Calculated properties

Formula & Space group & Method & Electronic density of states near the Fermi level (within about 0.2 eV) [states/eV per atom] & G$_{VRH}$ [GPa] & VRH-averaged elastic modulus E [GPa] & Elastic stiffness constant C$_{11}$ [GPa] & Elastic stiffness constant C$_{12}$ [GPa] & Elastic stiffness constant C$_{13}$ [GPa] \\
\hline
hexagonal V$_4$GeSiN$_2$ & P$\bar{6}$m2 & DFT (PBEsol) & 0.853 & 101.5 & 263.2 & 312.6 & 151.2 & 169.3 \\